compound  system  theory  remark  molecular adsorption energy (negative if bound) [eV]
amorphous Al2O3 with 7.2 OH/nm²  1,3-dimethylimidazol-2-ylidene adsorbed, 1.11 nm² cell  ωB97M-V//r2SCAN+rVV10  not checked against measurements; one patch of a glass that a learned potential made; the slab has a lower form  -1.93
bare ruthenium(0001)  tricarbonyl(trimethylenemethane)ruthenium adsorbed on a full inhibitor layer of C6H6 (bound by C6H6 → C6H6*; 2.5 per nm²), 1.57 nm² cell  optB88-vdW//r2SCAN+rVV10  not checked against measurements  -0.62
bare (100) face of TiN  isopropoxodimethylaluminium adsorbed, 1.16 nm² cell  r2SCAN+rVV10  not checked against measurements  -2.89
amorphous TiO2 with 4.1 OH per nm²  3-hexyne adsorbed, 1.46 nm² cell  HSE06-D3(BJ)//r2SCAN+rVV10  not checked against measurements; one patch of a glass that a learned potential made  -1.08
bare tungsten(110)  triethylaluminium adsorbed on a full inhibitor layer of aniline (bound by aniline → C6H6N* + ½ H2; 2.0 per nm²), less one molecule per cell,, 1.48 nm² cell  rev-vdW-DF2//r2SCAN+rVV10  not checked against measurements  -2.17
bare Cu(111)  H2 adsorbed on a full inhibitor layer of ethanol (bound by EtOH → C2H5O* + ½ H2; 4.7 per nm²), 1.48 nm² cell  RPBE//r2SCAN+rVV10  r2SCAN+rVV10 missed its lab check on layers' densities and losses  0.01
2×1 reconstruction of the Si0.5Ge0.5 (100) surface terminated with one hydrogen per dimerized atom  GeH4 adsorbed, 1.22 nm² cell  r2SCAN+rVV10  not checked against measurements; one random arrangement of the alloy  -0.21
Cu2O(100) with bridging OH at an areal density of 5.6/nm², standing in for copper's native oxide  H2O adsorbed on a full inhibitor layer of 3-hexyne (bound by hexyne + H* → C6H11*; 2.8 per nm²), 1.43 nm² cell  r2SCAN+rVV10  this method missed its lab check on layers' densities and losses  -0.58
amorphous Si3N4 surface with 4.3 NH2 nm⁻² and 4.3 NH nm⁻²  MoCl5 adsorbed on a full inhibitor layer of 2,2,6,6-tetramethyl-3,5-heptanedione (enol) (bound by Hthd + NH2* → C11H19O2* + NH3; 1.7 per nm²), less one molecule per cell,, 1.16 nm² cell  r2SCAN+rVV10  not checked against measurements; one patch of a glass that a learned potential made; the adsorbed precursor is ionized, so this holds only at about one per cell; the reference layer relaxed to a lower form; the slab has a lower form  -1.14
amorphous HfO2 with 6.7 OH/nm²  pinacolborane adsorbed, 1.19 nm² cell  HSE06-D3(BJ)//r2SCAN+rVV10  not checked against measurements; includes a surface proton's move; one patch of a glass that a learned potential made  -1.70
amorphous SiO2 with 4.1 Si-CH3 per nm²  methoxo(methyl)bis(methylcyclopentadienyl)hafnium adsorbed, 1.45 nm² cell  HSE06-D3(BJ)//r2SCAN+rVV10  not checked against measurements; one patch of a glass that a learned potential made; the slab may have a lower form  -0.87
amorphous-like RuO2 layer on Ru(0001) with 3.8 surface OH per nm² (modelling Ru's native oxide)  HfCl4 adsorbed on a full inhibitor layer of bis(dimethylamino)dimethylsilane (bound by SiMe2(NMe2)2 + H* → SiC4H12N* + C2H7N; 1.9 per nm²), 1.57 nm² cell  optB88-vdW//r2SCAN+rVV10  not checked against measurements; its electronic state is in doubt; one patch of a glass that a learned potential made  -0.68
hydroxylated monoclinic ZrO2(-111), with 4.5 bridging OH per nm²  MoO2Cl2 adsorbed on a full inhibitor layer of aniline (bound by aniline + OH* → C6H6N* + H2O; 2.3 per nm²), 1.33 nm² cell  rev-vdW-DF2//r2SCAN+rVV10  not checked against measurements  -1.83
bare Mo(110)  Mo(C6H6)2 adsorbed on a full inhibitor layer of acetic acid (bound by AcOH → C2H3O* + O* + ½ H2; 3.9 per nm²), 1.54 nm² cell  r2SCAN+rVV10  not checked against measurements; a structure isn't fully relaxed  -1.20
H-passivated 4H-SiC(0001) with one H atom per top-layer Si  (dimethylamino)trimethylsilane adsorbed, 0.98 nm² cell  HSE06-D3(BJ)//r2SCAN+rVV10  not checked against measurements; on the hexagonally stacked one of this polytype's two terraces  -0.56
H-passivated Si(100)-2×1 with each dimer atom bonded to one H  trimethoxy(propyl)silane adsorbed, 1.18 nm² cell  HSE06-D3(BJ)//r2SCAN+rVV10  not checked against measurements  -0.63